Simulation summary

[r2SCAN+rVV10] C3Ta2Zr in No. 164, titanium dopant on a zirconium site (Ti_Zr), 1 in 4: density of electronic states g(E) within roughly 0.4 eV on either side of the Fermi level = 0.293 states/eV per atom
[DFT-r2SCAN] Co3NiSi4 in No. 146: density of electronic states g(E) within roughly 0.4 eV on either side of the Fermi level = 0.333 states/eV per atom
[DFT (LDA)] ordered Zr0.5Ti0.5Si2 in No. 22, tungsten dopant on a titanium site (W_Ti), 16.7% W: density of electronic states g(E) within roughly 0.4 eV on either side of the Fermi level = 0.334 states/eV per atom
[DFT-PBEsol] CoTe in P63/mmc, Fe substituting for Co, 12.5% Fe (remark: doubtful: the average over energy may be far from the value at the Fermi level itself, and can even change the other way): density of electronic states g(E) within roughly 0.4 eV on either side of the Fermi level = 0.871 states/eV per atom